First-principles data

We ran r²SCAN+rVV10 on an unsupported (111) nanosheet of 5 cation layers taken from the cubic P-43m polymorph of HfO2 (bare, held to its symmetry) (remark: not checked against measurements; keeps its phase only while its symmetry is held) and found that its tensile surface stress along the 7.16 Å in-plane lattice vector (compression negative) is 5.99 N/m, its surface stress σs perpendicular to the 7.16 Å cell vector (negative if compressive) is 5.98 N/m and its magnitude of the surface shear stress along the 7.16 Å cell edge is 0.01 N/m.

When Ir2Al9 (P21/c, no. 14) (r2SCAN structure, axes a < b < c) is calculated with PBEsol + Boltzmann transport with a constant mean free path (remark: the same calculation in r2SCAN missed its lab check), the Hall carrier density at 295 K from the absolute value of the average Hall coefficient is 1.97 ×10²² cm⁻³ and the Hall mobility μH at 295 K per nanometer of mean free path is 1.09 cm²/Vs.

We ran DD-PBE0 on HSE06 geometries on H in an interstitial position adjacent to a Li-for-Zn substitution (H_i–Li_Zn) in indium gallium zinc oxide (P2/m, no. 10) (Ga and Zn ordered in rows, charge +1, spin 1/2, about C1 symmetry, nucleus: Ga with 5 O at 1.85 to 2.11 Å, 1.97 Å from the atom with the most spin) (remark: the isotropic part lacks core polarization) and found that its ⁶⁹Ga isotropic hyperfine coupling is -61.8 MHz and its anisotropic part (A∥ − a_iso)/2 of the ⁶⁹Ga hyperfine interaction is -1.03 MHz.

We ran HISS on oxygen-vacancy–hydrogen complex near the interface of an amorphous HfO2 film on amorphous In3GaZn2O8 (0.0 Å into the amorphous HfO2 from interface 2) (remark: one site in one model; shallow levels aren't counted; the passivant doesn't stay bonded at the defect; includes a wider rearrangement of the stack) and found that its stable charge state q for any EF in the a-In3GaZn2O8 gap is 3 e.